Computed values

tetragonal PbHg₂MgS₄ (I4̄, No. 82)
functional: PBEsol
mean electronic dielectric constant ε_∞: 7.258
direction-averaged n(0): 2.694

orthorhombic Si₂CN₄ (Aea2, No. 41)
functional: r2SCAN+D3(BJ)
mean electronic dielectric constant ε_∞: 3.338
direction-averaged n(0): 1.827

orthorhombic BeZnTe₂ (Pmn2₁, No. 31)
functional: r2SCAN
mean electronic dielectric constant ε_∞: 7.368
direction-averaged n(0): 2.715

Sr2CaSnTe3Se (Pm)
functional: PBEsol
mean electronic dielectric constant ε_∞: 8.417
direction-averaged n(0): 2.901

trigonal silver dicyanamide (AgC₂N₃), +6.75% shear strain between [0001] and [11-20]
functional: r2SCAN
mean electronic dielectric constant ε_∞: 3.621
direction-averaged n(0): 1.903

orthorhombic Mg₂BiN₃ (Cmc2₁, No. 36)
functional: r2SCAN+D3(BJ)
remark: doubtful
mean electronic dielectric constant ε_∞: 6.560
direction-averaged n(0): 2.561

rhombohedral KMg₂BO₃Br₂ (R32, No. 155)
functional: PBEsol+U
mean electronic dielectric constant ε_∞: 2.398
direction-averaged n(0): 1.549
birefringence n_∥ − n_⊥ relative to the optic axis: 0.002

tetragonal ordered CsK₀.₅Rb₀.₅Te (P4̄m2, No. 115)
functional: r2SCAN
mean electronic dielectric constant ε_∞: 3.263
direction-averaged n(0): 1.806
birefringence n_∥ − n_⊥ relative to the optic axis: 0.000

tetragonal Cs₂K₂OAt₂ (I4/mmm, No. 139), on the lattice of Cs2Rb2OAt2
functional: SG4
remark: doubtful
mean electronic dielectric constant ε_∞: 3.230
direction-averaged n(0): 1.797

tetragonal CaPbSe₂ (P4/mmm, No. 123), on the lattice of SrPbSe2
functional: PBEsol
remark: doubtful
mean electronic dielectric constant ε_∞: 12.38
direction-averaged n(0): 3.518

cubic NaAg₃ZrSe₄ (P4̄3m, No. 215)
functional: HLE16
mean electronic dielectric constant ε_∞: 4.103
direction-averaged n(0): 2.026
birefringence n_∥ − n_⊥ relative to the optic axis: 0.000

chalcopyrite zinc silicon arsenide (I4̄2d, No. 122)
functional: r2SCAN
mean electronic dielectric constant ε_∞: 10.99
direction-averaged n(0): 3.315
expt.: electronic permittivity = 10.308 (in the basal plane), refractive index = 3.19 (chalcopyrite, at 10600 nm)

Ba2Mg4Se5S (C2)
functional: PBEsol
mean electronic dielectric constant ε_∞: 5.937
direction-averaged n(0): 2.437

monoclinic BaSr₄N₂Te₂ (C2/m, No. 12)
functional: r2SCAN+D3(BJ)
remark: doubtful
mean electronic dielectric constant ε_∞: 5.852
direction-averaged n(0): 2.419

rhombohedral ScIn₃O₆ (R3, No. 146)
functional: LDA
mean electronic dielectric constant ε_∞: 4.822
direction-averaged n(0): 2.196
birefringence n_∥ − n_⊥ relative to the optic axis: -0.067

AgAlTe2 (I-42d), -0.8% uniaxial strain along [110]
functional: HLE16
mean electronic dielectric constant ε_∞: 6.197
direction-averaged n(0): 2.489